According to DFT (r2SCAN), a W-on-Al substitution (W_Al) in wurtzite aluminium nitride (P6₃mc, #186) (total magnetic moment 2 μB for q = +1 and 3 μB for q = 0) (remark: the spin is unsure; such values missed their lab check) has a FWHM at 0 K of the luminescence from hole capture by a centre of charge 0 of 0.48 eV. At the DD-r²SCAN level, the Ta-H pair (Ta_Hf–Hᵢ) in monoclinic hafnium(IV) oxide (P2₁/c, #14) (spin state with total moment 1 μB for defect charge -1 and 2 μB for defect charge -2, metastable form of the defect at charge -1) (remark: the pair isn't bound at some charges; the host also self-traps holes; such values missed their lab check) shows a FWHM at 0 K of the luminescence from hole capture by a centre of charge -2 of 0.53 eV.